Calculations on orthorhombic ScCu2Au (Pmmn) with r²SCAN yield a product of resistivity and electron mean free path along the least favourable axis of 18.1 ×10⁻¹⁶ Ω m².
Calculations on tetragonal La2Au2Bi (P4/mbm) with r²SCAN+rVV10 yield a product of resistivity and electron mean free path along the least favourable axis of 25.5 ×10⁻¹⁶ Ω m².
Calculations on tetragonal TaCu5Zn4 (P4/mmm) with r²SCAN yield a product of resistivity and electron mean free path along the least favourable axis of 15.1 ×10⁻¹⁶ Ω m².
With r²SCAN, we obtain for hexagonal Nb6FeGa2 (P-62m) a product of resistivity and electron mean free path along the least favourable axis of 32.4 ×10⁻¹⁶ Ω m² and a transport spin polarization of 8 %.
Calculations on rhombohedral Ba3Rh7Si2 (R-3m) with r²SCAN yield a product of resistivity and electron mean free path along the least favourable axis of 24.1 ×10⁻¹⁶ Ω m².
Calculations on tetragonal CaIrIn5 (P4/mmm) with r²SCAN yield a product of resistivity and electron mean free path along the least favourable axis of 22.2 ×10⁻¹⁶ Ω m².
Calculations on rhombohedral Zn4Ga (R-3m) with r²SCAN yield a product of resistivity and electron mean free path along the least favourable axis of 9.00 ×10⁻¹⁶ Ω m².
Calculations on Nb3Rh3Pd2 (Pmmm) with r²SCAN yield a product of resistivity and electron mean free path along the least favourable axis of 17.3 ×10⁻¹⁶ Ω m².